The reaction B-N + H2O → B-OH + H-N of one molecule with one B-N bond in amorphous SiBCN (hydrogen content 8 at.%, cell composition Si28B24N54C8H10) (lowest value found among bonds of this type) was studied in r2SCAN on r2SCAN+rVV10 geometries (remark: barely checked against measurements; the glass is a bond-switching model; this glass's gap and easiest reactions may be those of defects; probably about 0.2 eV too low, to judge by coupled cluster on molecules; the attacked bond doesn't fully break), where its reaction barrier measured from the free molecule and the empty glass equals -0.05 eV.
antipolar orthorhombic (Pbca) HfO2 with Er on 18.8% of the cation sites and compensating vacancies on 4.69% of the O sites (stress-free, one quasi-random Hf26Er6O61 cell) was studied in r2SCAN+rVV10 (remark: a more distorted form of the stress-free antipolar phase is lower), where its effective coordination number of Er equals 6.6, its mean interatomic distance from Er to its bonded neighbors equals 2.273 Å, its effective coordination number of Hf equals 6.5, its mean interatomic distance from Hf to its bonded neighbors equals 2.123 Å, its effective coordination number of O equals 3.4 and its mean interatomic distance from O to its bonded neighbors equals 2.142 Å.
Within r2SCAN on HSE06 geometries, the N_O defect in ZnO (zinc oxide) (charge +1, spin 1, about C1 symmetry, nucleus: O with 4 Zn at 1.95 to 1.99 Å, 3.17 Å from the atom with the most spin) (remark: this charge is never the stable one; in a test radical the isotropic part was over 25% off the all-electron value) is found to have a ¹⁷O hyperfine coupling (Axx + Ayy + Azz)/3 of -3.09 MHz and an axial component of the ¹⁷O hyperfine tensor, (A∥ − A_iso)/2 of -3.94 MHz.
Within B3LYP-D4/C-PCM, the Si–Si bond-breaking reaction between water and SiH(GeH3)(SiH3)-SiH3 (a cluster representing SiGe) under aqueous conditions (microsolvated by 3 additional waters, in pure water, direct adduct-free channel) (remark: this method missed its lab check) is found to have a G(top) − G(bottom) at 25 °C for the two points that set the ωB97M-V barrier of 156.0 kJ mol⁻¹.
Within DFT-LDA, tetragonal (P42/nmc) Hf0.5Zr0.5O2 with Mg on 3.12% of the cation sites and compensating vacancies on 1.56% of the O sites (clamped to the polar phase's (111) plane at -1% biaxial strain, in its own lowest orientation, one quasi-random Zr16Hf15MgO63 cell) (remark: the same calculation in r2SCAN+rVV10 missed its lab check; the tetragonal cell is distorted, and is tetragonal only on average) is found to have a relative energy with respect to the ferroelectric Pca2_1 film of 21.0 meV per formula unit.
Within RPBE + transition-state theory with r2SCAN vibrations, interstitial Si in NiSi (space group Pnma) (remark: the same calculation in r2SCAN missed its lab check on diffusion in compounds; its lowest form is Si on Ni's site plus Ni interstitial) is found to have a log10(D_defect,a / cm² s⁻¹) at 300 °C of -14.7.
Within r2SCAN meta-GGA, an O atom (bonded to 1 In and 3 Ga; 3.68 Å from the defect) at an O vacancy holding two H (charge +2; as one H on metal and a hydroxyl; the missing O was bonded to 3 In and 1 Zn; nearest metals In at 2.1 Å, In at 2.1 Å, In at 2.6 Å, Zn at 2.7 Å and Ga at 3.2 Å) in a-InGaZnO4 (cooling rate 3 K/ps) (remark: not checked against measurements; a learned potential made the glass; without the cell's charged background, about 0.2 eV higher per unit of positive charge; with the core hole its sign may differ) is found to have an initial-state contribution to the O 1s binding energy shift from the average over O atoms in the defect-free film of -0.13 eV and a defect-induced initial-state shift in the O 1s binding energy of the same atom of 0.11 eV.
the gas-phase dissociative electron attachment e⁻ + ScHEt2 → ScHEt + C2H5⁻ was studied in B2GP-PLYP-D3(BJ)//ωB97X-D3(BJ) (remark: not checked against measurements), where its thermodynamic energy threshold E_thr at 0 K equals 3.21 eV.